Calculated properties

PBEsol gives Li2ZnBr2I2 in P1 (remark: without LO-TO splitting) a top zone-centre optical mode of 330 cm^-1. MS-B86bl gives In2TeSe in P3m1 a calculated smallest direct gap of 0.426 eV. PBEsol gives Nb5W4Cr in P4/mmm a softest optical mode frequency at q = 0 (negative if unstable) of 41.68 cm^-1. PBEsol gives CoCu8 in I4/mmm a heat of formation of 0.08 eV/atom. PET-OMat-S (machine-learned potential) predicts that Mn2PtCu8 in C2/m (remark: not the ground state) has a softest optical mode frequency at q = 0 (negative if unstable) of 94.42 cm^-1. SevenNet-0 (machine-learned potential) predicts that Ti5C2N3 in Immm (+3% biaxial strain in the (001) plane, other dimensions held) has an energy difference ΔE with respect to the unstrained lattice of 34.00 meV atom⁻¹ and an average in-plane normal stress (+ tensile, − compressive) of 17.12 GPa. PET-OMat-S+D3(BJ) (machine-learned potential) predicts that C13H10N4S5 in C2 (at 1 gigapascals) has a softest optical mode frequency at q = 0 (negative if unstable) of 22.59 cm^-1. PET-MAD-S 1.6 (machine-learned potential) predicts that Ba2Rh2Zn in Immm (remark: without LO-TO splitting) has a top zone-centre optical mode of 203 cm^-1. r²SCAN predicts that TaNbCo in P4/nbm has an average volume per atom of 15.4 Å^3/atom. HSE12s gives Tl2LiMnH6 in P-3m1 (at 2 gigapascals) (remark: doubtful) a calculated Eg of 1.03 eV. PET-OMat-S+D3(BJ) (machine-learned potential) gives Bi3InS6 in R-3m (R-3m ordering, 0% unlike pairs) a heat of formation of -0.51 eV/atom. r²SCAN gives Pd4Ag in R-3m an average volume per atom of 15.4 Å^3/atom. rVV10 gives Ge2SbTe2Se in Pm a heat of formation of -0.05 eV/atom. PBEsol+DMFT predicts that LiCr2IO6 in R3 has a largest long-lived d-shell local moment in the paramagnetic state of 2.909 μB and a largest unscreened (instantaneous) d-shell local moment of 3.046 μB. PBEsol gives GdRhGa in C2/m a mass per unit volume of 9.284 g/cm3, a mean NN distance of 2.560 Å, a unit cell dimension a of 10.62 Å, a b of 4.425 Å, a cell length c of 5.126 Å and a lattice parameter β (conventional cell) of 101.6 deg. r²SCAN gives RuW3Ni2Ag2Al8 in Fmmm a mass per unit volume of 8.698 g/cm3, a mean NN distance of 2.558 Å, a unit cell dimension a of 6.644 Å, a b of 11.63 Å, a cell length c of 11.88 Å and a mean bond length between the Ag site and its 14 nearest neighbours of 2.863 Å. r²SCAN+D3(BJ) gives V2Sn3Se10 in P-3m1 an average DOS within approximately ±0.4 eV of the Fermi level of 0.369 states/eV per atom, an electron spin polarization in an energy window around EF of 70.62 % and a largest local spin magnetic moment μ_spin of 1.560 μB. PBEsol predicts that FrCrS2 in R-3m (remark: without LO-TO splitting) has a top zone-centre optical mode of 301 cm^-1. MACE-MPA-0 (machine-learned potential) gives Ta3Nb2Rh in P4/mmm (under biaxial strain of +1.5% in the (001) plane) an average volume per atom of 17.9 Å^3/atom. LDA predicts that MgLa2SiO6 in R-3 has an average volume per atom of 10.7 Å^3/atom. PET-OMAD-S (machine-learned potential) gives Rh7Ag in Fm-3m a softest optical mode frequency at q = 0 (negative if unstable) of 110.6 cm^-1. BEEF-vdW predicts that ordered Sc4As0.5P0.5Bi3 in Immm has an average volume per atom of 25.8 Å^3/atom. PBEsol gives Cu2ZnCdGa2S6 in P1 (+1.2% biaxial strain in the (001) plane) an average volume per atom of 19.7 Å^3/atom. HSE06 predicts that PbCd2SeTe2 in P3m1 (at 0.5 gigapascals) has an average volume per atom of 36.2 Å^3/atom.